DFT results

[DFT (r2SCAN)] NaNbO2 (sodium niobium oxide) (P-6m2, no. 187): ρ_calc = 5.61 g/cm3, E_coh = 5.75 eV/atom
[DFT (PBEsol)] BBe2CuS4 (Pmn2_1, no. 31): calculated minimum vertical gap between the valence and conduction bands = 2.57 eV
[DFT (r2SCAN)] delafossite CuGaO2 (R-3m), temperature: 300: highest principal lattice thermal conductivity (LTC) at 300 K from an r2SCAN phonon BTE calculation = 42.72 W/m-K, average lattice thermal conductivity κL at 300 K without isotope scattering (Boltzmann transport equation, r2SCAN) = 30.38 W/m-K, four-phonon (4ph) share of scattering among the phonons responsible for heat transport at 300 K from the Peierls–Boltzmann equation in r2SCAN = 14.2 %, Λ50 at 300 K (phonon BTE, r2SCAN) = 136.8 nm, r2SCAN phonon thermal conductivity in the a direction at 300 K from Boltzmann transport theory = 23.40 W/m-K, r2SCAN lattice thermal conductivity κL in the b direction at 300 K from the phonon Boltzmann equation = 23.40 W/m-K
[DFT (r2SCAN)] Cs6Ni3As2P4 (Cmcm): modulus of rigidity (G) = 11 GPa, E-modulus = 28 GPa
[hybrid DFT (HSE06)] Zn2OSe (I-42d): calculated minimum vertical gap between the valence and conduction bands = 1.76 eV, ρ_calc = 5.63 g/cm3, energy relative to the most stable decomposition products = 110 meV/atom
[DFT (r2SCAN)] Hg2WO4 (mercurous tungstate) (C2/c, no. 15), (010) surface (remark: perhaps lowered by a distortion): E_surf = 0.41 J m-2
[DFT (r2SCAN)] BGe2Os2ReSc3 (Amm2, no. 38): calculated E_gap = 0.00 eV
[DFT (r2SCAN)] PdPo (P63/mmc), (11-20) surface: work function φ = 4.50 eV